According to r²SCAN+rVV10, Bi5O7I (space group C2/m) (remark: has imaginary modes; without LO-TO splitting) has a highest phonon wavenumber at q = 0 (without LO–TO splitting) of 623 cm^-1.
According to r²SCAN+U, La2Mn2O7 (space group Fd-3m) (remark: without LO-TO splitting) has a highest phonon wavenumber at q = 0 (without LO–TO splitting) of 595 cm^-1.
At the r2SCAN level, monoclinic Os₂La₃O₁₀ (space group C2/m, No. 12) (remark: without LO-TO splitting) shows a highest phonon wavenumber at q = 0 (without LO–TO splitting) of 759 cm^-1.
According to r2SCAN, orthorhombic Ca₂PF (space group Pmmn, No. 59) (remark: without LO-TO splitting) has a highest phonon wavenumber at q = 0 (without LO–TO splitting) of 347 cm^-1.
According to r2SCAN, perovskite IrSrO₃ (space group Pnma, No. 62) (remark: without LO-TO splitting) has a highest phonon wavenumber at q = 0 (without LO–TO splitting) of 614 cm^-1.
At the r2SCAN level, hexagonal Ru₇W (space group P6̄m2, No. 187) (remark: without LO-TO splitting) shows a highest phonon wavenumber at q = 0 (without LO–TO splitting) of 246 cm^-1.
According to r²SCAN+rVV10, triclinic YPSe₄ (space group P1̄, No. 2) (remark: without LO-TO splitting) has a highest phonon wavenumber at q = 0 (without LO–TO splitting) of 472 cm^-1.
At the r2SCAN level, orthorhombic ZnCd₃O₄ (space group Pmn2₁, No. 31) (remark: without LO-TO splitting) shows a highest phonon wavenumber at q = 0 (without LO–TO splitting) of 513 cm^-1.
According to r2SCAN, monoclinic V₂CdCs₂O₆Cl₂ (space group Cm, No. 8) (remark: without LO-TO splitting) has a highest phonon wavenumber at q = 0 (without LO–TO splitting) of 996 cm^-1.
According to r2SCAN, cubic W₃TiN₄ (space group Pm3̄m, No. 221) (remark: has imaginary modes; without LO-TO splitting) has a highest phonon wavenumber at q = 0 (without LO–TO splitting) of 425 cm^-1.
At the r2SCAN level, double perovskite AgKCs₂F₆ (remark: without LO-TO splitting) shows a highest phonon wavenumber at q = 0 (without LO–TO splitting) of 460 cm^-1.
At the r²SCAN+rVV10 level, monoclinic Sn₂Cd₂AsP₃ (space group C2, No. 5) (remark: without LO-TO splitting) shows a highest phonon wavenumber at q = 0 (without LO–TO splitting) of 342 cm^-1.
At the r²SCAN+rVV10 level, Ba2YGaS5 (space group Cmc21) (remark: without LO-TO splitting) shows a highest phonon wavenumber at q = 0 (without LO–TO splitting) of 392 cm^-1.
According to r2SCAN, reznitskyite (VMgCaO₄F) (remark: without LO-TO splitting) has a highest phonon wavenumber at q = 0 (without LO–TO splitting) of 895 cm^-1.
According to r2SCAN, rhombohedral CaZrS₃O₁₂ (space group R3c, No. 161) (remark: without LO-TO splitting) has a highest phonon wavenumber at q = 0 (without LO–TO splitting) of 1355 cm^-1.
According to r2SCAN, cubic NbTaCu₆Se₈ (space group F4̄3m, No. 216) (remark: without LO-TO splitting) has a highest phonon wavenumber at q = 0 (without LO–TO splitting) of 319 cm^-1.
At the r2SCAN level, orthorhombic CrZnN₂ (space group Pna2₁, No. 33) (remark: without LO-TO splitting) shows a highest phonon wavenumber at q = 0 (without LO–TO splitting) of 648 cm^-1.
At the r2SCAN level, hexagonal Ti (space group P6/mmm, No. 191) (remark: without LO-TO splitting) shows a highest phonon wavenumber at q = 0 (without LO–TO splitting) of 232 cm^-1.
According to r2SCAN, Bi3Al5S12 (space group Ia-3d) (remark: without LO-TO splitting) has a highest phonon wavenumber at q = 0 (without LO–TO splitting) of 504 cm^-1.
According to r2SCAN, orthorhombic PtMg₂Sr (space group Cmcm, No. 63) (remark: without LO-TO splitting) has a highest phonon wavenumber at q = 0 (without LO–TO splitting) of 273 cm^-1.
According to r2SCAN, orthorhombic Sc₄As₃S (space group Cmmm, No. 65) (remark: without LO-TO splitting) has a highest phonon wavenumber at q = 0 (without LO–TO splitting) of 288 cm^-1.
At the r2SCAN level, tetragonal InBa₂O₃Br (space group P4/nmm, No. 129) (remark: without LO-TO splitting) shows a highest phonon wavenumber at q = 0 (without LO–TO splitting) of 577 cm^-1.
At the r²SCAN+rVV10 level, orthorhombic CaSr₃Te₄ (space group Cmmm, No. 65) (remark: without LO-TO splitting) shows a highest phonon wavenumber at q = 0 (without LO–TO splitting) of 181 cm^-1.
At the r2SCAN level, TiP-type HfAs (space group P63/mmc) (remark: without LO-TO splitting) shows a highest phonon wavenumber at q = 0 (without LO–TO splitting) of 246 cm^-1.